Calculated properties

Compound	Space group	Case	Functional	Remark	Energy of substitution [eV]
Si3CGe2	C2221	Sn substituting for C, 1 in 4	DFT (LDA)	-	1.24
PbSnS2	P-1	Sb substituting for Sn, 1 in 8	DFT-HSE06	doubtful: it includes the strain energy of another functional's geometry	0.97
TiFe4In intermetallic	F-43m	Sc_{Ti}, 1 out of 4	MACE-MPA-0 (machine-learned potential)	-	-0.21
Sr3GeO5	I4/mcm	Sn substituting for Ge, 1 in 4	SevenNet-0 (machine-learned potential)	-	1.99
scandium rhodium copper boride (Sc2Rh4Cu2B)	I4/mmm	Ga_{B}, 1 out of 4	DFT-r2SCAN	-	1.99
titanium chromium nitride (Ti3CrN4)	Pmmm	W_{Ti} (site 2 of 2), 1 out of 12	r2SCAN+rVV10	-	3.83
lanthanum titanium oxide (LaTi3O7)	P2_1/m	N_{O} (site 5 of 7), 1 out of 28	WC	doubtful: it includes the strain energy of another functional's geometry	2.38
GeSi3C3Sn	Pm	Sb_{Sn}, 1 out of 4	optPBE-vdW	doubtful: it includes the strain energy of another functional's geometry	1.03
delta′-dititanium nitride	-	S_{N}, 1 out of 10	r2SCAN+SOC	doubtful: it includes the strain energy of another functional's geometry	2.57
RhZn7 intermetallic	Fm-3m	Ir_{Rh}, 1 out of 4	DFT-PBEsol	-	0.52
KIBr2	R-3m	Se substituting for Br, 1 in 14	DFT-HSE06	-	1.68
potassium iridium oxide (K3Ir2O6)	R-3	Na_{K}, 1 out of 12	DFT-PBEsol	-	0.37
Co4Al13 intermetallic	Pnnm	Hg_{Al} (site 8 of 15), 1 out of 78	r2SCAN+rVV10	-	1.35
strontium copper oxide (SrCu2O3)	Cmmm	Au_{Cu}, 1 out of 12	vdW-DF2	doubtful: it includes the strain energy of another functional's geometry	1.70
rock-salt indium arsenide	-	Hg_{In}, 1 out of 16	SOGGA	doubtful: it includes the strain energy of another functional's geometry	0.56
palladium phosphide (Pd2P)	Fm-3m	Zn_{Pd}, 1 out of 16	DFT-r2SCAN	doubtful	0.48
zirconium antimonide (Zr3Sb4)	I4/mmm	Hf_{Zr} (14-fold site), 1 out of 15	DFT-r2SCAN	-	0.56
zinc-blende indium nitride	-	Re_{In}, 1 out of 16	AM05	doubtful: it includes the strain energy of another functional's geometry	2.16
PtIn2	Fm-3m	Ru substituting for Pt, 1 in 8	optB88-vdW	doubtful: it includes the strain energy of another functional's geometry	1.67
CuGaW2O8	C2/c	F substituting for O (next to 1 Cu and 2 W), 1 in 32	DFT-r2SCAN	-	0.40
Zr2Al2Si2C5	R-3m	O substituting for C (4-fold site), 1 in 15	DFT-r2SCAN	-	-2.59
TaCrB4	P6/mmm	Co substituting for Cr, 1 in 4	DFT-HSE06	doubtful	0.88
WMoSSe3	-	Nb substituting for W in a sheet, 1 in 6	r2SCAN+rVV10	-	-0.86
La2Pt4NiGa3	C222	Pb substituting for Ga (5-fold site), 1 in 9	OFR2	doubtful: it includes the strain energy of another functional's geometry	1.40
ZnSnAsSb	I2_12_12_1	Al_{Sn}, 1 out of 8	AM05	doubtful: it includes the strain energy of another functional's geometry	-0.16
NbW3S3Se5	Pm	P_{S} (site 2 of 3), 1 out of 6	rVV10	-	1.68
Al4PAsSb2	P3m1	Ti_{Al} (next to 1 As and 3 Sb), 1 out of 36	SevenNet-l3i5 (machine-learned potential)	-	0.34
Zr2AuAl2	C2/m	Cd substituting for Au, 1 in 6	DFT-PBEsol	-	1.32
tantalum tungsten titanium carbide (Ta4WTiC6)	P3m1	Nb_{Ta} (site 2 of 4), 1 out of 16	PET-OMAD-S (machine-learned potential)	-	0.04
ZrIBr2	Amm2	Se_{I}, 1 out of 8	rVV10	-	-0.12
CSi7	P-4m2	P substituting for Si (site 2 of 4), 1 in 28	DFT-r2SCAN	-	0.66
SrCuZn3 intermetallic	C2/c	K_{Sr}, 1 out of 6	DFT-PBEsol	-	1.63